Calculated properties

Task: estimate the HSE06 result for interstitial H in amorphous In-Hf-Zn oxide (In:Hf:Zn = 3:1:2) (145-atom sample no. 3, Fermi level at the conduction band minimum, against ½H2) (remark: a learned potential made the glass; not checked against measurements; includes a lasting rearrangement of the glass).
Answer: formation energy at the most stable site (charge -1, as a hydroxyl beside two trapped electrons) -0.24 eV

Task: estimate the HISS result for interstitial H in amorphous InGaZnO4 (cooled at 3 K/ps) (168-atom sample no. 6, Fermi level at the conduction band minimum, against ½H2) (remark: a learned potential made the glass; not checked against measurements).
Answer: formation energy at the most stable site (charge +1) -1.17 eV